When the neutral point defect Cu<sub>i</sub> in triclinic GaAl<sub>2</sub>N<sub>2</sub>As [P1, No. 1] (simulation box of 24 atoms) is calculated with r²SCAN, the density of states within about 0.4 eV of the Fermi energy is 0.112 states/eV per atom.
We ran GGA-PBEsol on the (010) surface of ScNiGa2 [Cmcm] (18.9 Å film) and found that its density of states within about 0.2 eV of the Fermi energy is 0.498 states/eV per atom.
We ran PBEsol+U on the point defect Mo<sub>Zr</sub> in orthorhombic strontium zirconate [Pnma, No. 62] (dopant: Mo, 25%) and found that its computed energy separation between the highest filled and lowest empty states is 1.034 eV.
We ran r2SCAN+rVV10 on the TiSi2-type RuAl<sub>2</sub> (010) surface (8.0 Å slab) and found that its electron work function is 4.89 eV.
We ran GGA-PBEsol on the (001) surface of CrAl8 [I4/mmm] (7.8 Å film) and found that its specific surface energy is 1.32 J m⁻².
We ran r²SCAN on a neutral Hf vacancy (4-fold site) in Hf5Pt3 [I4/mcm] (32-atom cell) and found that its density of states within about 0.4 eV of the Fermi energy is 0.935 states/eV per atom.
When the neutral point defect H<sub>i</sub> in monoclinic NbW<sub>5</sub>Mo<sub>2</sub> [C2/m, No. 12] (24-atom supercell, referenced to the pure elements) is calculated with PET-OMat-S (machine-learned potential), the formation energy E<sub>f</sub> is 0.46 eV.
We ran r²SCAN on the point defect In<sub>Hg</sub> in orthorhombic Cu<sub>2</sub>HgSnS<sub>2</sub>Te<sub>2</sub> [Fmm2, No. 42] (1 of 4 replaced) and found that its density of states within about 0.4 eV of the Fermi energy is 0.145 states/eV per atom.
When the (010) surface of ZrIr6Al5 [Cmmm] (12.5 Å film) is calculated with MACE-MPA-0 (machine-learned potential), the specific surface energy is 1.85 J m⁻².
When tetragonal IrCo<sub>2</sub>Ni<sub>2</sub>Al<sub>5</sub> [P4mm, No. 99] is calculated with GGA-PBEsol, the min. optical phonon freq. at Γ (imag. as negative) is 84.35 cm-1.
We ran r2SCAN+D3(BJ)-ATM on a neutral C interstitial in Ti10PdSb5 [C2] (32-atom cell) and found that its density of states within about 0.4 eV of the Fermi energy is 0.804 states/eV per atom.
We ran r²SCAN on the neutral point defect V<sub>Fe</sub> (site 3 of 3) in tetragonal Fe<sub>3</sub>Co<sub>4</sub>Ga [P4/mmm, No. 123] (simulation box of 32 atoms) and found that its density of states within about 0.4 eV of the Fermi energy is 0.516 states/eV per atom, its spin polarization near E<sub>F</sub> is -38.08 %, its net spin magnetic moment per cell is 54.71 Bohr magnetons and its largest on-site spin moment is 3.007 Bohr magnetons.
We ran SG4 on P substituting for As (site 2 of 2) in La6GeAs3S2 [P-1] (1 in 9) (remark: doubtful: it includes the strain energy of another functional's geometry) and found that its substitutional energy is -0.07 eV.
We ran r²SCAN on monoclinic In<sub>3</sub>AlP<sub>3</sub>Sb [Cm, No. 8] and found that its a-axis length is 15.55 Å, its unit-cell parameter b is 4.226 Å and its lattice parameter c is 7.276 Å.
We ran r²SCAN on the hexagonal CrNi<sub>5</sub> (10-10) surface [P-62m, No. 189] (11.0 Å slab) (remark: doubtful) and found that its specific surface energy is 2.56 J m⁻².
When orthorhombic TiIr<sub>2</sub> [Cmmm, No. 65] is calculated with PET-MAD-S 1.6 (machine-learned potential), the K<sub>0</sub> is 248 GPa.
When rhombohedral Cs<sub>3</sub>K<sub>3</sub>TeS<sub>2</sub>Se<sub>3</sub> [R3, No. 146] is calculated with HSE, the harmonic mean of the directional hole effective masses is 3.041 mₑ and the excess enthalpy over a mechanical mixture of P3m1 CsKTeSe and P3m1 CsKSSe is 5.177 meV/atom.
When a 2D sheet of orthorhombic YFBr<sub>2</sub> [Immm, No. 71] (4L) is calculated with HSE06+D3, the mean nearest-neighbour distance is 2.481 Å, the z<sub>max</sub> − z<sub>min</sub> of the atomic positions is 24.04 Å and the mean interlayer distance is 6.733 Å.
We ran GGA-PBEsol on the neutral point defect V<sub>Br</sub> (site 2 of 3) in triclinic Li<sub>2</sub>TlMnBr<sub>6</sub> [P-1, No. 2] (simulation box of 30 atoms) and found that its net spin magnetic moment per cell is 13 Bohr magnetons and its largest on-site spin moment is 3.988 Bohr magnetons.
When the trigonal MgBe<sub>2</sub>P<sub>2</sub> (10-11) surface [P-3m1, No. 164] (14.0 Å slab) is calculated with SCAN, the ionization potential (IP) is 4.31 eV.
We ran TASK on Si substituting for N (next to 1 Al and 3 Ga) in Ga3AlN4 [Pmm2] (1 in 16) and found that its net spin magnetic moment per cell is 1 Bohr magnetons and its largest on-site spin moment is 0.237 Bohr magnetons.
We ran mBEEF on tetragonal PrTiGe [P4/nmm, No. 129] and found that its net magnetic moment μ is 1.58 μB per atom.
When the neutral point defect V<sub>Zn</sub> (site 5 of 7) in triclinic CdZn<sub>7</sub>S<sub>6</sub>Se<sub>2</sub> [P1, No. 1] (32-atom supercell, referenced to the pure elements) is calculated with HSE (remark: doubtful: it includes the strain energy of another functional's geometry), the formation energy E<sub>f</sub> is 4.17 eV.
When a neutral As vacancy (next to 4 Ga) in In3Ga5As8 [Fmm2] (32-atom cell, from the pure elements) is calculated with r²SCAN, the formation energy E<sub>f</sub> is 3.54 eV.